Computed values

cadmium telluride (CdTe) (space group No. 55) by HSE06+D3 => ΔHf -0.4 eV atom⁻¹ [observed: CdTe (F-43m): formation enthalpy -102.6 kJ/mol (298 K)]
HgGeBr4 (space group No. 11), non-spin-polarized by r²SCAN+rVV10 => ρ 5.29 g/cm³, cohesive energy per atom 2.38 eV atom⁻¹